Calculations on the (011) surface plane of CuZnGaSe3 (space group C222) (slab: large) with r2SCAN yield a meta-GGA (r2SCAN) adsorption energy for *O of 1.907 eV, an energy of adsorption of OOH (r²SCAN meta-GGA) of 3.76 eV and an E_ads(O) − E_ads(OOH) (r²SCAN) of -1.85 eV.
Calculations on the (010) surface of ZrTa3N6 (space group Pmc21) (slab: large) with r2SCAN yield a meta-GGA (r2SCAN) adsorption energy for *O of 0.248 eV.
Calculations on YAg2Zn3 (space group P6/mmm) with r2SCAN (remark: −1.87 eV and −2.95 eV on other faces) yield a meta-GGA (r2SCAN) adsorption energy for *O of -2.405 eV.
Calculations on the (0001) surface plane of YCo3Ni2 (space group P6/mmm) (slab: large) with r2SCAN yield a meta-GGA (r2SCAN) adsorption energy for *O of -1.733 eV.